freestanding (101)-oriented tetragonal HfO2 (P42/nmc) thin film with a thickness of 6 cation layers, indexed on a 3.6 × 3.6 × 5.2 Å cell, bare, doped with 2 Dy for Hf and 1 O vacancy per 45 Å² cell, dopants in the second cation layer / r2SCAN on r2SCAN+rVV10 geometries (remark: the same calculation in r2SCAN+rVV10 missed its lab check; the doped film is only metastable; the doped film is only metastable with the dopants in the middle) / segregation energy from the film's middle (negative if favorable) -0.493 eV per Dy
Ti,C-codoped wurtzite AlN with 8.33% of the cation sites occupied by Ti and 8.33% of the anion sites by C, stress-free, one quasi-random Al44Ti4C4N44 cell, single domain / DFT-LDA (remark: not checked against measurements) / e33 1.95 C m⁻² / e31 -0.69 C m⁻² / e15 -0.30 C m⁻² / piezoelectric stress constant e31,f of a clamped thin film -1.45 C m⁻²